We ran rVV10 on Sn<sub>S</sub><sup>0</sup> (site 2 of 3) in trigonal S6 Sn1 Zr2 (space group P-3m1) (supercell size: 36 atoms, reference: pure elements) and found that its formation energy is 1.37 eV.
When V<sub>Ta</sub><sup>0</sup> in cubic Cu4 Ir1 Ta1 (space group F-43m) (supercell size: 24 atoms, reference: pure elements) is calculated with PBEsol, the formation energy is 4.05 eV.
When Te<sub>As</sub><sup>0</sup> in cubic As1 Cr1 Te1 (space group P2<sub>1</sub>3) (supercell size: 24 atoms, reference: pure elements) is calculated with r2SCAN, the formation energy is 0.48 eV.
When Si<sub>Ga</sub><sup>0</sup> in tetragonal Ga1 Si2 Y2 (space group P4/mbm) (supercell size: 30 atoms, reference: pure elements) is calculated with r2SCAN+SOC (remark: doubtful: it includes the strain energy of another functional's geometry), the formation energy is 0.63 eV.
When Li<sub>i</sub><sup>0</sup> in B-type Lu<sub>2</sub>O<sub>3</sub> (30-atom supercell, Lu-rich conditions) is calculated with PBEsol, the formation energy is 1.90 eV.
We ran r2SCAN+SOC on Y<sub>Ga</sub><sup>0</sup> in tetragonal Cu2 Ga2 Y1 (space group I4/mmm) (supercell size: 25 atoms, reference: pure elements) (remark: doubtful: it includes the strain energy of another functional's geometry) and found that its formation energy is 2.02 eV.
When V<sub>Ti</sub><sup>0</sup> (site 1 of 2) in tetragonal ordered Zr<sub>0.25</sub>Ti<sub>0.75</sub>O<sub>2</sub> (space group P-4m2) (supercell size: 48 atoms, reference: pure elements) is calculated with HSE06 (remark: doubtful: it includes the strain energy of another functional's geometry), the formation energy is 17.30 eV.
We ran MACE-MPA-0 (machine-learned potential) on V<sub>Se</sub><sup>0</sup> in monoclinic Cd2 Hg1 Se1 Te2 (space group C2) (supercell size: 24 atoms, reference: pure elements) and found that its formation energy is 1.21 eV.
When neutral antisite vanadium on the Ag sublattice in triclinic Ag1 O6 V2 (space group P-1) (supercell size: 36 atoms, reference: pure elements) is calculated with MS1 (remark: doubtful: it includes the strain energy of another functional's geometry), the formation energy is -6.13 eV.
When La<sub>Au</sub><sup>0</sup> in monoclinic Au1 Ge1 La2 (space group P2<sub>1</sub>/m) (supercell size: 32 atoms, reference: pure elements) is calculated with HSE06 (remark: doubtful: it includes the strain energy of another functional's geometry), the formation energy is 1.89 eV.
We ran PBEsol on a neutral Cu vacancy in theta-Al2Cu (space group I4/mcm) (24-atom cell, Al-rich) and found that its formation energy is 0.61 eV.
When V<sub>O</sub><sup>0</sup> (site 1 of 2) in tetragonal Cr4 K1 O8 (space group I4/m) (supercell size: 26 atoms, reference: pure elements) is calculated with r2SCAN, the formation energy is 3.81 eV.